1. CsScBr2Cl (P4/mmm), +1.5% biaxial strain in the (110) plane: r2SCAN N(E) within ~0.2 eV of EF 0.546 states/eV per atom
2. α-LiBi: r2SCAN (remark: doubtful) N(E) within ~0.2 eV of EF 0.314 states/eV per atom
3. NiMo (P2/m): PBE N(E) within ~0.2 eV of EF 0.898 states/eV per atom
4. NbMoAl6 (Cmmm): WC N(E) within ~0.2 eV of EF 0.399 states/eV per atom
5. InSn (Cmme): WC N(E) within ~0.2 eV of EF 0.470 states/eV per atom, mean Fermi velocity ⟨vF⟩ 10.10 10⁵ m/s
6. Cu2SiP2 (Pmmm), 10 GPa: PBEsol N(E) within ~0.2 eV of EF 0.372 states/eV per atom
7. Li3Cd (Fm-3m), uniaxially strained by -1.5% along [111]: LDA (remark: doubtful: the k-mesh, or the interpolation on it, may be too coarse) N(E) within ~0.2 eV of EF 0.445 states/eV per atom, mean Fermi velocity ⟨vF⟩ 7.745 10⁵ m/s
8. MoP (P-6m2): PBE N(E) within ~0.2 eV of EF 0.399 states/eV per atom, mean Fermi velocity ⟨vF⟩ 6.110 10⁵ m/s
9. Pt3S2Se4 (Cm), uniaxially strained by +1% along [001]: PBE N(E) within ~0.2 eV of EF 0.171 states/eV per atom
10. SnC (Pmma): r2SCAN N(E) within ~0.2 eV of EF 0.316 states/eV per atom
11. B2 TaRu: r2SCAN N(E) within ~0.2 eV of EF 1.482 states/eV per atom
12. AuScNI (R3m): LDA N(E) within ~0.2 eV of EF 0.040 states/eV per atom
13. Mg2AgCd (Fm-3m), uniaxially strained by -2% along [111]: PBE+D4 N(E) within ~0.2 eV of EF 0.273 states/eV per atom, mean Fermi velocity ⟨vF⟩ 12.56 10⁵ m/s
14. Nb2V2CN3 (Cm), uniaxially strained by -3% along [001]: r2SCAN+D3(BJ) N(E) within ~0.2 eV of EF 0.429 states/eV per atom
15. Pt2Mo-type VNi2, 3 GPa: TPSS N(E) within ~0.2 eV of EF 0.875 states/eV per atom, mean Fermi velocity ⟨vF⟩ 3.427 10⁵ m/s
16. Li2CdPb (Fm-3m), at the lattice parameters of Li2MgPb: revPBE N(E) within ~0.2 eV of EF 0.348 states/eV per atom, mean Fermi velocity ⟨vF⟩ 10.41 10⁵ m/s
17. TiNiGe2 (Pmn2_1), -2.25% (001) biaxial strain, out-of-plane dimension fixed: LDA N(E) within ~0.2 eV of EF 0.354 states/eV per atom, elastic strain energy 14.12 meV per atom, average in-plane normal stress (+ tensile, − compressive) -8.030 GPa
18. Ir2Pt2GeSi3 (Pm), uniaxially strained by +3% along [100]: r2SCAN N(E) within ~0.2 eV of EF 0.173 states/eV per atom, elastic strain energy 13.04 meV per atom, applied uniaxial stress (σ > 0 for tension) 8.748 GPa
19. Cs2CuF6 (Fm-3m), -3% uniaxial strain along [111]: PBEsol N(E) within ~0.2 eV of EF 0.604 states/eV per atom, spin polarisation near the Fermi level 99.89 %, largest on-site spin moment 0.479 μB
20. Ti4AlC2As (P-6m2), uniaxially strained by +3% along [1-100]: optB88-vdW N(E) within ~0.2 eV of EF 0.532 states/eV per atom
21. CuZnO2 (P3m1): PBE N(E) within ~0.2 eV of EF 0.661 states/eV per atom, mean Fermi velocity ⟨vF⟩ 2.152 10⁵ m/s
22. NbMo3N4 (P-3m1): PBEsol N(E) within ~0.2 eV of EF 0.457 states/eV per atom
23. In3NSb2 (P3m1): PBEsol N(E) within ~0.2 eV of EF 0.282 states/eV per atom
24. heazlewoodite (Ni3S2), (0001) in-plane biaxial strain of -1.5%: LDA (VWN) N(E) within ~0.2 eV of EF 0.407 states/eV per atom